Calculated properties

Calculations on the reaction Ru(tmm)(CO)3* → Ru(CO)3* + tmm* on Ru(10-15) precovered with 8.9 NH per nm² (1.69 nm² cell, tmm: trimethylenemethane) with harmonic transition-state theory on rev-vdW-DF2 (remark: this method missed its lab check on clean surfaces' barriers; no saddle, as the path falls straight to the products; may be too fast, as any rise to the separated fragments isn't counted) yield a base-10 logarithm of the forward reaction rate constant in s⁻¹ at 200 °C of 12.9, a base-10 logarithm of the forward reaction rate constant in s⁻¹ at 300 °C of 12.9, a base-10 logarithm of the forward reaction rate constant in s⁻¹ at 400 °C of 12.9 and a log10 of the reactive sticking probability at 300 °C, assuming no blocking by the layer of 0.0.
Calculations on HCOOH* → CHOH* + O* on Rh(211) at a MeCp precoverage of 1.7 nm⁻² (simulation cell of 1.78 nm² in the surface plane) with harmonic transition-state theory on RPBE//rev-vdW-DF2 (remark: the layer has a lower arrangement that the search missed) yield a base-10 logarithm of the forward reaction rate constant in s⁻¹ at 200 °C of 1.0, a base-10 logarithm of the forward reaction rate constant in s⁻¹ at 300 °C of 2.9, a base-10 logarithm of the forward reaction rate constant in s⁻¹ at 400 °C of 4.2 and a log10(k_rev/s⁻¹) at 300 °C, per site at unit coverages of 2.6.
With harmonic transition-state theory on RPBE//rev-vdW-DF2, we obtain for the loss of one H atom from adsorbed HCOOH to the Ir(111) surface, leaving COOH* and H*, at a CO precoverage of 7.8 per nm² (simulation cell of 1.03 nm² in the surface plane) (remark: the layer rearranges into a higher form than its reference, and a lower one may exist; the saddle is mainly another motion than the bond's breaking; the reactant is unbound in this method, so this means little) a base-10 logarithm of the forward reaction rate constant in s⁻¹ at 200 °C of 3.9, a base-10 logarithm of the forward reaction rate constant in s⁻¹ at 300 °C of 5.4 and a base-10 logarithm of the forward reaction rate constant in s⁻¹ at 400 °C of 6.4.
Calculations on SiF2N(CH3)2* dissociation to SiFN(CH3)2* and F* on Mo/Si-terminated t-MoSi2(110) with harmonic transition-state theory on rev-vdW-DF2 (remark: this method missed its lab check on barriers) yield a base-10 logarithm of the forward reaction rate constant in s⁻¹ at 200 °C of 2.1, a base-10 logarithm of the forward reaction rate constant in s⁻¹ at 300 °C of 4.2, a base-10 logarithm of the forward reaction rate constant in s⁻¹ at 400 °C of 5.7 and a log10(k_rev/s⁻¹) at 300 °C, per site at unit coverages of 9.6.